{"compound": "orthorhombic NaBaSb", "space_group": "#62", "method": "the study of doping limits (r²SCAN+rVV10, against HSE06's band edges)", "p-type doping limit above the valence-band top [eV]": -0.70, "n-type doping limit below the conduction-band bottom [eV]": -0.52}
{"compound": "cubic thorium monotelluride", "space_group": "#221", "method": "r²SCAN", "density [g/cm³]": 10.36, "energy above competing phases [meV/atom]": -72, "cohesive energy [eV/atom]": 5.35, "states at Fermi level [per eV per atom]": 0.43, "observed": "density 10.65 g/cm³ (CsCl type, X-ray density)"}
{"compound": "rhombohedral PbP2O7", "space_group": "#148", "method": "HSE06", "calculated band gap [eV]": 4.18}
{"compound": "Pb2HfO6", "space_group": "P42/mnm", "method": "HSE06+D3", "calculated band gap [eV]": 2.42}
{"compound": "trigonal BaBePH", "space_group": "#156", "method": "r²SCAN+rVV10", "density [g/cm³]": 4.30, "cohesive energy [eV/atom]": 3.83}
{"compound": "trigonal CsBaSrPt", "space_group": "#156", "method": "r²SCAN+rVV10", "magnetic moment [μB/atom]": 0.00}
{"compound": "LaAu", "space_group": "Cmcm", "method": "r²SCAN", "volume [Å³/atom]": 27.7}
{"compound": "BaAl2Se4", "space_group": "Cccm", "method": "a fit to the RPA's screening (on r²SCAN's bands)", "inverse range of the screening [Å⁻¹]": 1.17}
{"compound": "orthorhombic Tl6Se2IBr", "space_group": "#31", "method": "HSE06+D3", "calculated band gap [eV]": 1.20}
{"compound": "GaSe:Zn (N_Zn = 10^18 cm⁻³, T_growth = 900 °C, anion share = 0.8)", "method": "VASP (PBEsol with hybrid band edges)", "log10 of the holes per cm³": 15.21, "log10 of the solubility per cm³": 18.41, "supersaturation [eV]": -0.171}
{"compound": "tetragonal Tl3ICl2", "space_group": "#123", "method": "r²SCAN+rVV10", "formation energy [eV/atom]": -1.03}
{"compound": "triclinic CsScH2As2O8", "space_group": "#2", "method": "HSE06", "calculated band gap [eV]": 6.10}